Task: estimate the r2SCAN meta-GGA result for interstitial Ag in 4H-SiC [P63mc] (4H polytype, charge +1) (remark: such values missed their lab check; the frozen core may make Si's shifts 10 to 20% too large).
Answer: mean initial-state Si 2p binding energy shift of 3 atoms at 2.3 Å from the defect centre, relative to the pristine crystal 0.91 eV, mean initial-state Si 2p binding energy shift of 2 atoms at 2.4 Å from the defect centre, relative to the pristine crystal 0.73 eV and initial-state Si 2p core-level shift ΔEB with respect to the perfect crystal for the atom at 2.5 Å from the defect centre 0.71 eV